Calculated properties

[HISS] peroxide center from intrinsic hole trapping (q = +2) in low-density amorphous InGaZnO₄ at 4.75 g/cc, on atoms within a few angstroms of one oxygen site at the valence band top, originally bonded to zinc at 1.91 and 1.98 Å and indium at 2.06 Å (remark: a learned potential made the glass; not checked against measurements, and a related check on crystals missed; one site in one model): E_CBM - E(+2/0) = 2.38 eV, E(+2/0) - E_VBM = 1.23 eV